Within r2SCAN, CaMg2F6 [C2/m] is found to have a shear modulus μ of 34.7 GPa, an E of 89.7 GPa, a Poisson ratio of 0.29, a ρ of 2.87 g/cm^3, a bulk modulus −V(∂P/∂V) of 71.4 GPa and an elastic anisotropy (universal index) of 1.3. CaScS2 [R-3m] was studied in r2SCAN, where its shear modulus μ equals 57.1 GPa, its E equals 139 GPa, its Poisson ratio equals 0.22, its ρ equals 3.10 g/cm^3, its bulk modulus −V(∂P/∂V) equals 81.7 GPa and its elastic anisotropy (universal index) equals 0.57. cotunnite (PbCl2) [Pnma] was studied in r2SCAN+rVV10, where its shear modulus μ equals 12.7 GPa, its E equals 33.9 GPa, its Poisson ratio equals 0.33, its ρ equals 5.97 g/cm^3, its bulk modulus −V(∂P/∂V) equals 33.1 GPa and its elastic anisotropy (universal index) equals 1.2. Experimentally, it has a shear modulus of 10.24 GPa (orthorhombic, 298 K, Hill average of single-crystal constants, Brillouin scattering elastic constants), a Poisson's ratio of 0.342 (orthorhombic, 298 K, Hill average of single-crystal constants, Brillouin scattering elastic constants), a density of 5.8 g/cm³ (cotunnite) and a bulk modulus of 28.94 GPa (orthorhombic, single crystal, 298 K, adiabatic, Hill average from single-crystal elastic constants, Brillouin scattering). Within r2SCAN, Zr3NiRh2 [Cmmm] is found to have a shear modulus μ of 26.8 GPa, an E of 76.2 GPa, a Poisson ratio of 0.42, a ρ of 8.65 g/cm^3, a bulk modulus −V(∂P/∂V) of 165 GPa and an elastic anisotropy (universal index) of 1.2. Ca2NiWO6 [P2_1/c] was studied in r2SCAN+U, where its shear modulus μ equals 79.2 GPa, its E equals 204 GPa, its Poisson ratio equals 0.29, its ρ equals 6.05 g/cm^3, its bulk modulus −V(∂P/∂V) equals 160 GPa and its elastic anisotropy (universal index) equals 0.08. La2PtAl3 [P6_3/mmc] was studied in r2SCAN, where its shear modulus μ equals 43.4 GPa, its E equals 111 GPa, its Poisson ratio equals 0.28, its ρ equals 7.19 g/cm^3, its bulk modulus −V(∂P/∂V) equals 83.0 GPa and its elastic anisotropy (universal index) equals 0.26. Ba2CuAu [R3m] was studied in r2SCAN+rVV10, where its shear modulus μ equals 8.0 GPa, its E equals 21.1 GPa, its Poisson ratio equals 0.33, its ρ equals 5.96 g/cm^3, its bulk modulus −V(∂P/∂V) equals 18.8 GPa and its elastic anisotropy (universal index) equals 2.8. Y2Ni2Ga3 [C2/m] was studied in r2SCAN, where its shear modulus μ equals 45.6 GPa, its E equals 119 GPa, its Poisson ratio equals 0.30, its ρ equals 6.84 g/cm^3, its bulk modulus −V(∂P/∂V) equals 99.6 GPa and its elastic anisotropy (universal index) equals 0.84. Within r2SCAN, Hf(P2S6)2 [I4_1/a] is found to have a shear modulus μ of 9.3 GPa, an E of 25.0 GPa, a Poisson ratio of 0.35, a ρ of 2.84 g/cm^3, a bulk modulus −V(∂P/∂V) of 23.7 GPa and an elastic anisotropy (universal index) of 4.1. Zn(C2NF3)2(AsF6)2 [P2_1/c] was studied in r2SCAN+rVV10, where its shear modulus μ equals 6.8 GPa, its E equals 17.9 GPa, its Poisson ratio equals 0.32, its ρ equals 2.98 g/cm^3, its bulk modulus −V(∂P/∂V) equals 14.8 GPa and its elastic anisotropy (universal index) equals 4.7. Within r2SCAN+U, CuFe5(PO4)6 [R3] is found to have a shear modulus μ of 57.9 GPa, an E of 154 GPa, a Poisson ratio of 0.33, a ρ of 3.57 g/cm^3, a bulk modulus −V(∂P/∂V) of 151 GPa and an elastic anisotropy (universal index) of 0.11. Within r2SCAN, Ti2TaNb [Cmcm] is found to have a shear modulus μ of 34.2 GPa, an E of 95.1 GPa, a Poisson ratio of 0.39, a ρ of 8.66 g/cm^3, a bulk modulus −V(∂P/∂V) of 145 GPa and an elastic anisotropy (universal index) of 0.99. Within r2SCAN, YCu2AlGe [I4mm] is found to have a shear modulus μ of 51.3 GPa, an E of 132 GPa, a Poisson ratio of 0.29, a ρ of 6.21 g/cm^3, a bulk modulus −V(∂P/∂V) of 105 GPa and an elastic anisotropy (universal index) of 0.19. Na2H4TeO6 [C2/c] was studied in r2SCAN+rVV10, where its shear modulus μ equals 25.6 GPa, its E equals 64.4 GPa, its Poisson ratio equals 0.26, its ρ equals 3.48 g/cm^3, its bulk modulus −V(∂P/∂V) equals 44.3 GPa and its elastic anisotropy (universal index) equals 1.0. Pd5Pt2Ag2 [P-1] was studied in r2SCAN, where its shear modulus μ equals 54.6 GPa, its E equals 149 GPa, its Poisson ratio equals 0.36, its ρ equals 13.6 g/cm^3, its bulk modulus −V(∂P/∂V) equals 180 GPa and its elastic anisotropy (universal index) equals 1.3. Within r2SCAN+U+rVV10, Tl4CrI6 [Cccm] is found to have a shear modulus μ of 10.2 GPa, an E of 25.7 GPa, a Poisson ratio of 0.26, a ρ of 6.81 g/cm^3, a bulk modulus −V(∂P/∂V) of 18.0 GPa and an elastic anisotropy (universal index) of 0.31.